Computed values

Q: What does BEEF-vdW give for trigonal Cd2H2O3 (P-3m1)?
A: The mean atomic volume is 12.3 Å3/atom.